Simulation summary

## CrPt5, (010) film, about 12 Å thick, with Ni for the outermost Pt
PBEsol+SOC results
total magnetic moment per atom: 0.27 μB/atom

## tetragonal Ba2Pd4ZnAs3 [P-4m2]
DFT-HSE06 results
DOS near EF (about ±0.4 eV): 0.383 states/eV per atom

## monoclinic TiSn3S4Se4 [Pm], Sb_Sn (site 3 of 3), 1/6 substitution
r2SCAN+D3(BJ)+SOC results
remark: doubtful: it includes the strain energy of another functional's geometry
ΔE_sub: 0.90 eV

## cubic AgAuSn [F-43m], (110) facet, 13.6 Å thick layer
DFT-PBEsol results
vacuum work function: 4.53 eV